First-principles data

VAs2O7 (space group P21); r2SCAN+U; mean V spin magnetic moment including the spin polarization it induces 1 μ_B